Simulation summary

formula  space group  case  theory  remark  electron effective mass [m_0]
Y2GeSnO7  Cm, #8  biaxial ε∥ = -2.25%, (010) plane  optB88-vdW  -  0.45
InVO4  I41/a  +1.5% uniaxial strain along [110], other dimensions held  DFT-PBEsol  -  1.12
ZnZrI6  R3, #146  +3% [11-20]/[1-100] shear strain  PBE+D3(BJ)  -  0.65
rutile MgF2  P42/mnm  +0.8% uniaxial strain along [110]  DFT-r2SCAN  -  0.53
Pb3ZrTi2O9  Pmm2, #25  biaxial ε∥ = -1%, (001) plane  GLLB-SC  doubtful  1.57
CdF2  -  ultrathin sheet, uniaxially strained by +1.6% along a shortest lattice vector  DFT-r2SCAN  -  0.54
Ti5SiN8  I-4, #82  uniaxially strained by +2% along [100], zero transverse strain  DFT-PBE  -  1.36
Mo2S3Te  -  sheet, -3% biaxial strain in its plane  DFT-PBE  doubtful  0.99
In2AlGaSe6  P1  -  DFT-PBEsol  -  0.14
ordered Mg0.5Cd0.5S0.25Te0.75  Pmm2, #25  -  DFT-PBEsol  -  0.13
H2O  P4_2nm, #102  uniaxially strained by +3.6% along [001], zero transverse strain  DFT (LDA)  -  0.42
ordered In0.5Ga0.25Al0.25As0.75P0.25  Cm, #8  -  PBE+D3  -  0.05
ordered Si0.25Sn0.25Ge0.5O2  Cmmm, #65  -  DFT-PBEsol  -  0.25
YSc2N3  P2/m, #10  -  SCAN  doubtful  0.23
LuAlN2  I41/amd  -  LAK  doubtful  0.35
ordered K0.5Li0.5TaO3  R3, #146  biaxial ε∥ = +2.4%, (0001) plane  rev-vdW-DF2  -  0.72
ordered In0.75Ga0.25P0.25As0.75  Pmm2, #25  -3% biaxial strain parallel to (001), zero out-of-plane strain  DFT-PBEsol  doubtful: the gap is so narrow that the bands may be inverted  0.02
Pb2HfSnO6  P4/mmm  -  DFT-r2SCAN  -  0.30
Ba3Ti2ZrO9  Cmmm, #65  -  DFT-PBE  -  0.66
ordered In0.5Ga0.25Al0.25N  Cm, #8  ε_[100] = -0.75%, uniaxial  DFT-PBEsol  -  0.09
La3Ti2N3O4  I-4m2, #119  pressurized to 12 GPa  DFT (LDA)  -  0.36
Cs2SnPbCl3Br3  Pm  -  DFT-PBE  -  0.22
ordered In0.5Ga0.5AlO3  R3, #146  -  WC  -  0.29
ordered Hf0.75Zr0.25Se2  P-42m, #111  -  DFT-PBEsol  -  0.34